DFT results

compound	symmetry	system	theory	remark	result	measured
RbSiH3	P21/m	-	DFT (r2SCAN)	-	cell length a 4.946 Å; cell parameter along the b axis 5.513 Å; c 7.107 Å	-
PtSSe	R-3m, rhombohedral	P dopant on a Se site (P(Se)), 1/8 substitution	HSE06+D3(BJ)	-	calculated gap between the highest occupied and lowest unoccupied levels 0.000 eV; calculated max. energy gap near EF 0.302 eV	-
Sn2BaO3	C2/c, monoclinic	-	MACE-MPA-0 (machine-learned potential)	without LO-TO splitting	maximum zone-center phonon frequency (no LO-TO splitting) 560 cm-1	-
NiAs-type MgTe	-	Ge dopant on a Te site (Ge(Te)), 4.17% Ge-doped	EV93	-	total spin magnetic moment of the cell 1.998 μB; maximum spin magnetic moment on a single atom 0.491 μB	-
Cu2Pt3Co	Pmm2, orthorhombic	-	DFT (PBEsol)	-	vL (polycrystal) 4.476 km s⁻¹; shear sound speed (polycrystalline) 2.111 km s⁻¹; elastic-constant Debye temperature TD 298.6 K	-
(10-11)-oriented WB2 surface	R-3m, rhombohedral	t_film = 12.3 Å	r2SCAN+SOC	-	work function 4.58 eV	-
2H-WSe2	P6_3/mmc, hexagonal	Ce dopant on a W site (Ce(W)), 1/8 substitution	rVV10	doubtful: the moment doesn't fit the electron count, so bands are partly filled on this k-mesh	calculated max. energy gap near EF 0.245 eV; calculated gap between the highest occupied and lowest unoccupied levels 0.000 eV	undoped WSe2 (2H, P63/mmc): band gap = 1.2 eV (bulk, indirect)
Sc2NiGa	P4/mmm	neutral Ni-on-Ga antisite, 32-atom cell	DFT (r2SCAN)	-	DOS near EF (about ±0.4 eV) 0.599 states/eV per atom	-
(110)-oriented Al2SiS surface	I-42d, tetragonal	t_film = 7.8 Å	r2SCAN+D4	-	calculated direct band gap 1.062 eV	-
MoW2TaP4	P-6m2, hexagonal	-	SevenNet-l3i5 (machine-learned potential)	-	bulk modulus K 235 GPa	-
BaTl2Cr2O8	R-3m	neutral O vacancy (2-fold site), 26-atom cell	hybrid DFT (HSE06)	doubtful	calculated max. energy gap near EF 2.438 eV	-
Au4Ti	I4/m, tetragonal	-	DFT (r2SCAN)	-	average volume per atom 17.0 Å^3/atom	-
AgSrO2	P4/mmm, tetragonal	Au dopant on an Ag site (Au(Ag)), 1/8 substitution	SG4	-	substitutional energy 0.00 eV	-
NiBi2O6	P42/mnm	(001) surface, 14.7 Å film	PET-OMat-S (machine-learned potential)	-	specific surface energy 1.61 J m⁻²	-
Ca2CuFeO3S	-	(100) film, about 8 Å thick, with Mn for the outermost Fe	hybrid DFT (HSE06)	doubtful	electron affinity χ 2.94 eV	-
(100)-oriented RaLi2SiS4 surface	I-42m, tetragonal	t_film = 16.5 Å	hybrid DFT (HSE06)	-	electron affinity χ 2.81 eV	-
Zn2HgCdS4	I-4, tetragonal	-	PET-OMAD-S (machine-learned potential)	-	heat of formation -0.61 eV per atom	-
orthorhombic C₂HgIKN₂	Cmcm	Rb dopant on a K site, 1 in 6	DFT (r2SCAN)	-	substitutional energy -0.10 eV	-
Bi4Ag3YBa2	P-4m2, tetragonal	neutral Bi antisite on the Ag site (Bi(Ag)) (4-fold site), supercell of 30 atoms	DFT (PBEsol)	-	DOS near EF (about ±0.4 eV) 0.344 states/eV per atom	-
V3NbTa4C8	Pmm2, orthorhombic	-	DFT (PBEsol)	-	DOS near EF (about ±0.4 eV) 0.429 states/eV per atom	-
(101)-oriented Ga2Co3Fe surface	P4/mmm, tetragonal	t_film = 5.4 Å	vdW-DF-cx	-	net spin moment 0.89 μB per atom	-
WPt3Ni	C2/c	(110) surface, 8.4 Å film	hybrid DFT (HSE06)	-	calculated band-gap energy 0.00 eV	-
(001)-oriented HgTl2Br4 surface	C2/m, monoclinic	t_film = 22.2 Å	DFT (LDA)	-	ionization potential 5.90 eV	-
Sn2HfS3Se3	-	2D form	DFT (r2SCAN)	doubtful	ionization potential 6.33 eV	-